DFT results

HISS gives a Pd atom occupying a Zr lattice site in monoclinic zirconia (P21/c, monoclinic) (net magnetization 1 μB (q = -1), 0 μB (q = -2), metastable geometry for q = -2) (remark: a lower electronic state was found; this method missed its lab check) a transition level above valence band (-1/-2) of 3.63 eV and a transition level below conduction band (-1/-2) of 2.51 eV.